Simulation summary

compound & symmetry & functional & mass density [g/cm3] & energy relative to the most stable decomposition products [meV/atom] & E_coh [eV atom⁻¹] \\
\hline
Mg2 O6 Re1 Tc1 & R3, rhombohedral & DFT-r2SCAN & 6.70 & 65 & 5.55 \\